- Ba3Hf2TiO9 (P-3m1, trigonal), neutral missing barium atom (site 1 of 2), 30-site supercell: DFT (PBEsol) (remark: doubtful: the moment doesn't fit the electron count, so bands are partly filled on this k-mesh) cell spin magnetic moment 1.392 Bohr magnetons, largest local spin magnetic moment μ_spin 0.209 Bohr magnetons
- In2Ga3AsN4 (P1, triclinic), beryllium atom occupying a gallium lattice site (site 1 of 3), 1/9 substitution: r2SCAN meta-GGA cell spin magnetic moment 1 Bohr magnetons, largest local spin magnetic moment μ_spin 0.189 Bohr magnetons